Simulation summary

DFT (PBE) gives trigonal cadmium manganese telluride CdMnTe2 (P312, No. 149) (remark: not the ground state) a magnetic moment of 1.22 μB per atom.

DFT (PBEsol) predicts that an ultrathin sheet of MnFeP2Te6 (remark: doubtful) has a magnetic moment of 0.29 μB per atom.

DFT (PBE) predicts that Cu3Au-type MnPt3(111) surface (d_slab = 4.5 Å) has a magnetic moment of 1.17 μB per atom.

PW91 gives tetragonal intermetallic CoFe3 (P4/mmm, No. 123) a magnetic moment of 2.33 μB per atom. Experimentally, CoFe3 (phase not stated) has a saturation moment per atom of 2.5 μB (approximate peak value of Fe-Co alloys near this composition).

DFT (PBE) predicts that tetragonal Nd2SbO2 (I4/mmm, No. 139) has a magnetic moment of 1.22 μB per atom.

revPBE predicts that beta-NiMn(110) surface (d_slab = 6.1 Å) has a magnetic moment of 2.18 μB per atom.

DFT (PBEsol) predicts that cubic hafnium cobalt silicide HfCoSi (F-43m, No. 216) has a magnetic moment of 0.26 μB per atom.

DFT (r2SCAN) predicts that orthorhombic intermetallic NiFe(001) surface (Pmma, No. 51) (d_slab = 12.9 Å) has a magnetic moment of 1.84 μB per atom.

DFT (PBE) predicts that orthorhombic intermetallic Ni3Fe (Pmmn, No. 59) has a magnetic moment of 1.16 μB per atom. When Fe0.25Ni0.75 (Pm-3m) is measured, the saturation moment per atom is 1.22 μB (single crystal, 300 K, atomically ordered, volume magnetization).

DFT (PBEsol) gives tetragonal intermetallic CaMnBi2(100) surface (P4/nmm, No. 129) (d_slab = 4.5 Å) (remark: not the ground state) a magnetic moment of 0.99 μB per atom.

DFT (PBE) gives face-centered cubic Co a magnetic moment of 1.64 μB per atom. Experiment gives it a saturation moment per atom of 1.7 μB (fcc, bulk phase value).

DFT (LDA) gives tetragonal calcium ruthenium oxide CaRuO3 (I4/mcm, No. 140) a magnetic moment of 0.06 μB per atom.